DFT results

Cl-covered In0.5Ga0.5As(110) at a coverage of 8.2 Cl atoms/nm², starting from the clean surface, cell area 1.46 nm² by r2SCAN+rVV10 (remark: a rebuilt layer, which a real surface needn't reach; from a provisional projection; the alloy is an ordered stand-in) => average ICOHP of the Cl-Ga bonds for added Cl coordinated to 1 Ga -6.60 eV, ICOBI_avg (Cl–Ga) for added Cl with 1 Cl–Ga bonds 0.89